HSE06 hybrid DFT gives Mo2C [P-31m] a density of states within about 0.4 eV of the Fermi level of 0.498 states/eV per atom.
DFT (PBEsol) predicts that Ag2AuGeSe4 [I-4] has a density of states within about 0.4 eV of the Fermi level of 0.474 states/eV per atom.
r²SCAN+SOC gives Bi on the Hf site (site 3 of 3) in TiHf5N6 [P-6m2] (sublattice concentration 1/20) a density of states within about 0.4 eV of the Fermi level of 0.252 states/eV per atom.
HSE06 hybrid DFT predicts that Bi substituting for Si in Y2Pd5Si2 [P4/mmm] (1 in 8) has a density of states within about 0.4 eV of the Fermi level of 0.259 states/eV per atom.
HSE06 hybrid DFT gives Zr substituting for Nb in Nb2Ni [I4/mcm] (1 in 16) a density of states within about 0.4 eV of the Fermi level of 0.790 states/eV per atom.
HSE06 hybrid DFT predicts that Ta on the W site in Al2ZnW [I-4m2] (sublattice concentration 1/9) has a density of states within about 0.4 eV of the Fermi level of 0.167 states/eV per atom.
r2SCAN meta-GGA predicts that a neutral C self-interstitial in Ti2Hf5C7 [P-1] (supercell of 42 atoms) has a density of states within about 0.4 eV of the Fermi level of 0.148 states/eV per atom.
DFT (PBEsol) gives Mg3CdCu6Si2 [P3m1] (remark: doubtful) a density of states within about 0.4 eV of the Fermi level of 0.221 states/eV per atom.
DFT (PBEsol) predicts that Pd on the Cu site (site 6 of 6) in Cu11Sb3 [Pm] (sublattice concentration 1/22) has a density of states within about 0.4 eV of the Fermi level of 0.269 states/eV per atom.
r2SCAN meta-GGA gives GaCuZr4 [I422] a density of states within about 0.4 eV of the Fermi level of 0.968 states/eV per atom.
r2SCAN meta-GGA gives Al3Zr5N [P63/mcm] a density of states within about 0.4 eV of the Fermi level of 0.651 states/eV per atom.
DFT-LDA predicts that a neutral Si-on-C antisite (site 6 of 7) in Si5C7 [Pmm2] (supercell of 48 atoms) has a density of states within about 0.4 eV of the Fermi level of 0.110 states/eV per atom.
HSE06 hybrid DFT predicts that Li on the Si site in Mn5Si3-type Y5Si3 (sublattice concentration 1/12) has a density of states within about 0.4 eV of the Fermi level of 0.533 states/eV per atom.
DFT-LDA gives a neutral H interstitial in Sr2Pt3Sn [R-3m] (24-atom cell) a density of states within about 0.4 eV of the Fermi level of 0.434 states/eV per atom.
r2SCAN meta-GGA predicts that S on the N site (site 4 of 6) in W4VTiN6 [Pm] (sublattice concentration 1/12) has a density of states within about 0.4 eV of the Fermi level of 0.450 states/eV per atom.
BEEF-vdW gives a neutral Pd vacancy in Ti4Nb3Pd [Pmmm] (32-atom cell) a density of states within about 0.4 eV of the Fermi level of 1.522 states/eV per atom.
r2SCAN meta-GGA predicts that delta-Sb2Te has a density of states within about 0.4 eV of the Fermi level of 0.155 states/eV per atom.
r²SCAN+SOC gives ZrY3As4 [Cmmm] a density of states within about 0.4 eV of the Fermi level of 0.250 states/eV per atom.
r2SCAN meta-GGA gives ordered W0.8Mo0.2C [P-6m2] a density of states within about 0.4 eV of the Fermi level of 0.159 states/eV per atom.
PBEsol+SOC predicts that AlPt3 [Pm-3m] has a density of states within about 0.4 eV of the Fermi level of 0.614 states/eV per atom.
r²SCAN+SOC gives Hg substituting for Ga in YCoGa [P31m] (1 in 9) (remark: doubtful: the cells may differ in a second way, such as a distortion that only some of them made, so their differences needn't come from the stated change) a density of states within about 0.4 eV of the Fermi level of 0.815 states/eV per atom.
r2SCAN meta-GGA gives Zn on the Ga site (site 3 of 3) in GaFe [R-3m] (sublattice concentration 1/13) a density of states within about 0.4 eV of the Fermi level of 0.441 states/eV per atom, a spin polarisation near the Fermi level of -55.87 %, a net spin moment of the cell of 31.55 μB and a largest spin moment on one atom of 2.779 μB.
optB88-vdW gives Zn substituting for Al (site 2 of 3) in La2Ir3CuAl4 [C222] (1 in 12) a density of states within about 0.4 eV of the Fermi level of 0.650 states/eV per atom.
OFR2 gives Ga3BN2As2 [Cm] a density of states within about 0.4 eV of the Fermi level of 0.060 states/eV per atom.
OFR2 gives Ag substituting for Mg in MgSc3Ru2 [P4/mmm] (25% Ag) a density of states within about 0.4 eV of the Fermi level of 0.556 states/eV per atom.
r²SCAN+rVV10 predicts that Se substituting for B in NiB [Cmcm] (1 in 12) has a density of states within about 0.4 eV of the Fermi level of 0.386 states/eV per atom.
DFT-LDA predicts that Re on the Cu site in AlCu2Ti [Fm-3m] (6.25% Re doping) has a density of states within about 0.4 eV of the Fermi level of 0.445 states/eV per atom.
r²SCAN+SOC predicts that Ta on the Nb site (next to 4 C and 2 N) in NbTi3C2N2 [Pm] (sublattice concentration 1/4) has a density of states within about 0.4 eV of the Fermi level of 0.346 states/eV per atom.
HSE06 hybrid DFT gives a neutral missing W atom in WMnO4 [P-1] (supercell of 36 atoms) a density of states within about 0.4 eV of the Fermi level of 0.047 states/eV per atom, a spin polarisation near the Fermi level of 98.75 %, a net spin moment of the cell of 2 μB and a largest spin moment on one atom of 4.476 μB.
DFT (PBEsol) predicts that Zn on the In site (3-fold site) in In5Ba3 [P63/mmc] (sublattice concentration 1/20) has a density of states within about 0.4 eV of the Fermi level of 0.557 states/eV per atom.
HSE06 hybrid DFT predicts that a neutral missing Pt atom (site 2 of 4) in InPt9Ta2 [P4/mmm] (supercell of 24 atoms) has a density of states within about 0.4 eV of the Fermi level of 0.421 states/eV per atom.
r²SCAN+SOC predicts that Ge on the Ga site in Ga6Ta10C [P-31m] (sublattice concentration 1/12) has a density of states within about 0.4 eV of the Fermi level of 0.398 states/eV per atom.